First-principles data

BaSnS₃ in Cmcm
functional: r²SCAN+rVV10
atomic volume: 24.4 A^3/atom

Cs₃Cr₂Br₉ in P6₃/mmc
functional: r²SCAN+U+rVV10
E_form: -1.52 eV per atom

S₄At₂O₁₅ in P1
functional: r²SCAN+rVV10
theoretical band gap: 2.34 eV

SrPtAu₁₁ in C2/m
functional: DFT-r2SCAN
interband contribution to ε2 at 0.5 eV: 48
interband contribution to ε2 at 0.75 eV: 42
interband contribution to ε2 at 1 eV: 37
interband contribution to ε2 at 1.25 eV: 31
interband contribution to ε2 at 1.5 eV: 21
interband contribution to ε2 at 2 eV: 14

BaBiO₃ in R3̄
functional: DFT-r2SCAN
DOS at the Fermi level (SOC included): 0.05 per eV per atom

Sc2Pt2Al in C2/c
functional: DFT-r2SCAN
density of states at the Fermi level: 0.57 per eV per atom

MgZr₄Pd in P4/mmm
functional: DFT-r2SCAN
interband contribution to ε2 at 3 eV: 12
interband contribution to ε2 at 5 eV: 7.5

KLiHgS2 in I-4m2
functional: DFT-r2SCAN
r²SCAN energy gap without spin-orbit interaction: 1.43 eV

V₂O₅ in P1̄
functional: r²SCAN with spin–orbit coupling
VB spin splitting: 0.00 meV
valence-band spin-splitting coefficient α: 0.00 eV Å
energy separation of the spin-split conduction bands: 0.00 meV
k-linear conduction-band spin-splitting coefficient: 0.00 eV Å

KNb2Cl11 in P-1
functional: r²SCAN+rVV10
mean atoms-in-molecules (AIM) charge on K: 0.88 e
mean atoms-in-molecules (AIM) charge on Nb: 2.44 e
mean atoms-in-molecules (AIM) charge on Cl: -0.52 e

CdAt₂ in P3̄m1
functional: r²SCAN+rVV10 shifted to the HSE06 gap
theoretical energy difference ΔE (absorption onset minus band gap): 0.24 eV
energy at which direct absorption first reaches 10 per micrometre: 3.01 eV
optical absorption coefficient for vertical transitions at a wavelength of 589 nm: 0.00 per μm
ideal solar cell efficiency for a 0.5 μm thick absorber with direct absorption only: 13.0 %

Hf₂Pt₉Sb in P4/mmm
functional: DFT-r2SCAN
resistivity × MFP, worst axis: 78.2 ×10⁻¹⁶ Ω m²